DFT results

V2CO2 (I-4m2), sheet, 3 layers | PBE+D3(BJ) | energy of cleavage: 0.5 J/m²